Computed values

r2SCAN+rVV10 with PBEsol's Born charges and ε∞ run on superlattice of alternating (001) layers of perovskite BaTiO₃ and BaSnO₃, 2 and 2 cation planes in turn, stress-free, space group Amm2, pseudocubic axes a ≤ b, single domain at 0 K and fixed strain (remark: this method missed its lab check) finished: mean static permittivity = 24.2, static permittivity normal to the layers = 28.3, static permittivity along a = 22.2, static permittivity along b = 22.2, static permittivity along c = 28.3
LDA run on Y,W-codoped polar orthorhombic HfO₂ (Pca2₁) with 12.5% Y and 6.25% W on the cation sites, zero pressure, one Hf₂₆Y₄W₂O₆₄ SQS finished: mean static permittivity (at fixed strain) = 22.7, static permittivity along the long axis a (at fixed strain) = 19.8, static permittivity along b (at fixed strain) = 25.6, static permittivity along the polar axis c (at fixed strain) = 22.8